Computed values

| Compound | System | Theory | Remark | Molecular adsorption energy (negative if bound) [eV] |
|---|---|---|---|---|
| amorphous SiO2 film surface with an areal OH density of 4.1/nm² | MoO2Cl2 adsorbed on a full inhibitor layer of (3-aminopropyl)triethoxysilane (bound by APTES + H* → SiC7H18NO2* + C2H6O; 1.4 per nm²), slab cell with a surface area of 1.45 nm² | r²SCAN+rVV10 | not checked against measurements; one patch of a glass that a learned potential made; the slab has a lower form | -1.00 |
| TiN (100), bare | bis(ethylcyclopentadienyl)ruthenium adsorbed on a full inhibitor layer of benzenethiol (bound by PhSH → C6H5S* + ½ H2; 2.8 per nm²), less one molecule per cell,, slab cell with a surface area of 1.78 nm² | rev-vdW-DF2//r²SCAN+rVV10 | not checked against measurements; its electronic state is in doubt | -0.78 |
| amorphous Al2O3 film surface with an areal OH density of 7.2/nm² | WCl5 adsorbed on a full inhibitor layer of (dimethylamino)trimethylsilane (bound by SiMe3(NMe2) + H* → SiC3H9* + C2H7N; 2.7 per nm²), slab cell with a surface area of 1.11 nm² | r²SCAN+rVV10 | not checked against measurements; one patch of a glass that a learned potential made; the slab has a lower form | -0.68 |
| amorphous HfO2 film surface with an areal OH density of 6.7/nm² | tetrakis(dimethylamido)hafnium adsorbed on a full inhibitor layer of (diethylamino)trimethylsilane (bound by SiMe3(NEt2) + H* → SiC3H9* + C4H11N; 2.5 per nm²), less one molecule per cell,, slab cell with a surface area of 1.19 nm² | ωB97M-V//r²SCAN+rVV10 | not checked against measurements; one patch of a glass that a learned potential made | -1.15 |
| bare W(110) surface | (cyclopentadienyl)trimethoxohafnium adsorbed on a full inhibitor layer of butanethiol (bound by BuSH → C4H9* + S* + ½ H2; 2.7 per nm²), less one molecule per cell,, slab cell with a surface area of 1.48 nm² | optB88-vdW//r²SCAN+rVV10 | not checked against measurements | -1.16 |
| amorphous Si3N4, surface groups: 4.3 NH2/nm² + 4.3 NH/nm² | tricarbonyl(trimethylenemethane)ruthenium adsorbed on a full inhibitor layer of CF3COOH (bound by CF3COOH + NH2* → C2O2F3* + NH3; 3.4 per nm²), less one molecule per cell,, slab cell with a surface area of 1.16 nm² | optB88-vdW//r²SCAN+rVV10 | not checked against measurements; one patch of a glass that a learned potential made; the slab has a lower form | -0.92 |
| bare Ru(0001) surface | tricarbonyl(trimethylenemethane)ruthenium adsorbed on a full inhibitor layer of trichloro(propyl)silane (bound by Si(nPr)Cl3 → SiC3H7Cl* + 2 Cl*; 1.3 per nm²), slab cell with a surface area of 1.57 nm² | rev-vdW-DF2//r²SCAN+rVV10 | not checked against measurements; the inhibitors move aside, over an unknown barrier | -1.09 |
| bare Cu(111) surface | bis(ethylcyclopentadienyl)ruthenium adsorbed on a full inhibitor layer of 1-octanethiol (bound by OctSH → C8H17S* + ½ H2; 6.1 per nm²), less one molecule per cell,, slab cell with a surface area of 1.48 nm² | optB88-vdW//r²SCAN+rVV10 | not checked against measurements | -0.88 |
| bare Mo(110) surface | pivalic acid adsorbed, slab cell with a surface area of 1.12 nm² | rev-vdW-DF2//r²SCAN+rVV10 | this method missed its lab check on desorption | -1.87 |
| model native oxide of Cu: Cu2O(100), bridging OH coverage 5.6 per nm² | (ethylcyclopentadienyl)(pyrrolyl)ruthenium adsorbed, slab cell with a surface area of 1.43 nm² | rev-vdW-DF2//r²SCAN+rVV10 | not checked against measurements | -0.97 |
| hydroxylated m-ZrO2(-111) with 4.5 × 10¹⁴ bridging OH/cm² | MoO2Cl2 adsorbed on a full inhibitor layer of acetylacetone (enol) (bound by Hacac + OH* → C5H7O2* + H2O; 3.0 per nm²), less one molecule per cell,, slab cell with a surface area of 1.33 nm² | optB88-vdW//r²SCAN+rVV10 | not checked against measurements; the reference layer relaxed to a lower form | -1.37 |
| amorphous TiO2 film surface with an areal OH density of 4.1/nm² | MoO2Cl2 adsorbed on a full inhibitor layer of trimethoxy(propyl)silane (bound by Si(nPr)(OMe)3 + H* → SiC5H13O2* + CH4O; 2.0 per nm²), less one molecule per cell,, slab cell with a surface area of 1.46 nm² | ωB97M-V//r²SCAN+rVV10 | not checked against measurements; one patch of a glass that a learned potential made | -1.30 |
| bare Si(100), with buckled dimers (p(2×2)) | GeH4 adsorbed, 1.18 nm² cell | rev-vdW-DF2//r²SCAN+rVV10 | this method missed its lab check on desorption | -0.42 |
| bare (001) face of TiSi2 in the C54 structure (Strukturbericht notation) | MoCl5 adsorbed on a full inhibitor layer of (dimethylamino)trimethylsilane (bound by SiMe3(NMe2) → SiC3H9* + C2H6N*; 1.3 per nm²), less one molecule per cell,, slab cell with a surface area of 1.57 nm² | optB88-vdW//r²SCAN+rVV10 | not checked against measurements; the inhibitors move aside, over an unknown barrier; the slab has a lower form | -7.24 |
| bare Co(0001) surface | H2 adsorbed, slab cell with a surface area of 0.84 nm² | r²SCAN+rVV10 | - | -0.34 |
| bare Pt(111) surface | tricarbonyl(cycloheptatriene)molybdenum adsorbed, slab cell with a surface area of 1.07 nm² | r²SCAN+rVV10 | a lower, reacted state exists; crowded by its periodic images; its electronic state is in doubt; the adsorbed molecule has a nearly broken bond | -4.40 |